First-principles data

formula & functional & remark & result \\
\hline
crystalline Os/amorphous Al$_{2}$O$_{3}$ stack & r2SCAN & a learned potential made the glass & separated-electrode WF 5.287 eV; work of separation W$_{sep}$ without relaxation 1.378 J m⁻² \\
largely disordered HfPt/amorphous HfO$_{2}$ stack, with 7 interfacial O atoms per nm² & r2SCAN & a learned potential made the glass & separated-electrode WF 4.657 eV \\
Os$_{3}$Sb/amorphous HfO$_{2}$ stack & r2SCAN & a learned potential made the glass & separated-electrode WF 4.518 eV; work of separation W$_{sep}$ without relaxation 0.228 J m⁻² \\
crystalline Zr$_{3}$TiC$_{4}$/amorphous HfO$_{2}$ stack, with 7 interfacial O atoms per nm² & r2SCAN & a learned potential made the glass & separated-electrode WF 4.888 eV \\
crystalline Ir$_{3}$Zr/amorphous ZrO$_{2}$ stack, with 2 interfacial O atoms per nm² & r2SCAN & a learned potential made the glass & separated-electrode WF 4.449 eV; work of separation W$_{sep}$ without relaxation 4.050 J m⁻² \\
crystalline HfTaN$_{2}$/amorphous HfSiO$_{4}$ stack, with 2 interfacial O atoms per nm² & r2SCAN & a learned potential made the glass & separated-electrode WF 5.481 eV; work of separation W$_{sep}$ without relaxation 1.611 J m⁻² \\
largely disordered SrZr/amorphous ZrO$_{2}$ stack, with 4.5 interfacial O atoms per nm² & r2SCAN & a learned potential made the glass & separated-electrode WF 2.981 eV \\
PdV/amorphous ZrO$_{2}$ stack & r2SCAN & a learned potential made the glass & separated-electrode WF 4.240 eV; work of separation W$_{sep}$ without relaxation 2.117 J m⁻² \\
crystalline NiRh/amorphous Al$_{2}$O$_{3}$ stack & r2SCAN & a learned potential made the glass & separated-electrode WF 4.957 eV; work of separation W$_{sep}$ without relaxation 1.166 J m⁻² \\
Sr$_{3}$Ti/amorphous HfO$_{2}$ stack & r2SCAN & a learned potential made the glass & separated-electrode WF 2.685 eV \\
PtV/amorphous ZrO$_{2}$ stack & r2SCAN & a learned potential made the glass & separated-electrode WF 4.164 eV; work of separation W$_{sep}$ without relaxation 2.979 J m⁻² \\
Hf$_{3}$Ir/amorphous ZrO$_{2}$ stack & r2SCAN & a learned potential made the glass & separated-electrode WF 3.570 eV; work of separation W$_{sep}$ without relaxation 4.335 J m⁻² \\
crystalline TiN on amorphous Al2O3 with 7 O/nm² between them & r2SCAN & a learned potential made the glass & separated-electrode WF 5.687 eV \\
ReTc/amorphous HfO$_{2}$ stack & r2SCAN & a learned potential made the glass & separated-electrode WF 4.241 eV; work of separation W$_{sep}$ without relaxation 2.680 J m⁻² \\
MoPd/amorphous HfO$_{2}$ stack & r2SCAN & a learned potential made the glass & separated-electrode WF 4.372 eV; work of separation W$_{sep}$ without relaxation 1.539 J m⁻² \\
crystalline Ru/amorphous Al$_{2}$O$_{3}$ stack, with 7 interfacial O atoms per nm² & r2SCAN & a learned potential made the glass & separated-electrode WF 6.021 eV; work of separation W$_{sep}$ without relaxation 1.126 J m⁻² \\
crystalline MoNbN$_{2}$/amorphous Al$_{2}$O$_{3}$ stack, with 4.5 interfacial O atoms per nm² & r2SCAN & a learned potential made the glass & separated-electrode WF 5.766 eV \\
BiGa on amorphous ZrO2 & r2SCAN & a learned potential made the glass & separated-electrode WF 4.108 eV; work of separation W$_{sep}$ without relaxation 0.617 J m⁻² \\
largely disordered Ti3Ni on amorphous ZrO2 with 2 O/nm² between them & r2SCAN & a learned potential made the glass & separated-electrode WF 3.671 eV; work of separation W$_{sep}$ without relaxation 3.861 J m⁻² \\
crystalline NbC on amorphous Al2O3 & r2SCAN & a learned potential made the glass & separated-electrode WF 3.702 eV; work of separation W$_{sep}$ without relaxation 1.289 J m⁻² \\
largely disordered Al$_{3}$Ir/amorphous Al$_{2}$O$_{3}$ stack, with 2 interfacial O atoms per nm² & r2SCAN & a learned potential made the glass & separated-electrode WF 4.279 eV; work of separation W$_{sep}$ without relaxation 2.695 J m⁻² \\
Sc3Pt on amorphous HfSiO4 & r2SCAN & a learned potential made the glass & separated-electrode WF 2.972 eV; work of separation W$_{sep}$ without relaxation 2.927 J m⁻² \\
crystalline VN/amorphous Al$_{2}$O$_{3}$ stack, with 2 interfacial O atoms per nm² & r2SCAN & a learned potential made the glass & separated-electrode WF 4.752 eV; work of separation W$_{sep}$ without relaxation 2.210 J m⁻² \\
crystalline Ru/amorphous HfO$_{2}$ stack, with 4.5 interfacial O atoms per nm² & r2SCAN & a learned potential made the glass & separated-electrode WF 5.715 eV; work of separation W$_{sep}$ without relaxation 1.773 J m⁻² \\
crystalline NbZrN$_{2}$/amorphous Al$_{2}$O$_{3}$ stack & r2SCAN & a learned potential made the glass & separated-electrode WF 2.516 eV; work of separation W$_{sep}$ without relaxation 1.709 J m⁻² \\
crystalline NbRu/amorphous Al$_{2}$O$_{3}$ stack, with 2 interfacial O atoms per nm² & r2SCAN & a learned potential made the glass & separated-electrode WF 4.397 eV; work of separation W$_{sep}$ without relaxation 2.889 J m⁻² \\
crystalline Al3Tc on amorphous Al2O3 with 7 O/nm² between them & r2SCAN & a learned potential made the glass & separated-electrode WF 4.828 eV; work of separation W$_{sep}$ without relaxation 3.237 J m⁻² \\
largely disordered Zr$_{3}$Ru/amorphous HfO$_{2}$ stack, with 2 interfacial O atoms per nm² & r2SCAN & a learned potential made the glass & separated-electrode WF 3.700 eV; work of separation W$_{sep}$ without relaxation 4.309 J m⁻² \\
Ni$_{3}$Ti/amorphous ZrO$_{2}$ stack & r2SCAN & a learned potential made the glass & separated-electrode WF 4.015 eV; work of separation W$_{sep}$ without relaxation 2.937 J m⁻² \\
crystalline NiW/amorphous HfSiO$_{4}$ stack, with 4.5 interfacial O atoms per nm² & r2SCAN & a learned potential made the glass & separated-electrode WF 5.031 eV; work of separation W$_{sep}$ without relaxation 1.591 J m⁻² \\
crystalline Zr$_{3}$HfN$_{4}$/amorphous HfO$_{2}$ stack, with 4.5 interfacial O atoms per nm² & r2SCAN & a learned potential made the glass & separated-electrode WF 5.137 eV \\
crystalline Hf$_{3}$Nb/amorphous HfO$_{2}$ stack & r2SCAN & a learned potential made the glass & separated-electrode WF 3.979 eV; work of separation W$_{sep}$ without relaxation 3.965 J m⁻² \\